DFT results

Compound & Case & Method & Result \\
\hline
4H-silicon carbide & F atom occupying a C lattice site (F$_{\mathrm{C}}$), on the 2b site with 4 Si neighbours at a mean 1.88 Å & hybrid DFT (HSE06) & nearest-neighbor F-Si distance (charge state +3) 2.15 Å; magnitude of the F displacement from its lattice site for defect charge +3 0.04 Å; nearest-neighbor F-Si distance (charge state +1) 1.75 Å; magnitude of the F displacement from its lattice site for defect charge +1 0.79 Å; nearest-neighbor F-Si distance (charge state 0) 1.67 Å; magnitude of the F displacement from its lattice site for defect charge 0 0.77 Å \\
beta-molybdenum disilicide & F at an interstitial site (F$_{\mathrm{i}}$) & hybrid DFT (HSE06) & nearest-neighbor F-Si distance (charge state +1) 1.75 Å; nearest-neighbor F-Si distance (charge state -1) 1.68 Å \\